PtMo₅V₆ (Immm) was studied in r2SCAN, where its width of hyperbolic range equals 0.00 eV and its mean interband ε2 from 800 to 2500 nm equals 69.
Within r2SCAN+rVV10, EuAuSb (P63/mmc) is found to have a states at the Fermi level of 0.14 per eV per atom.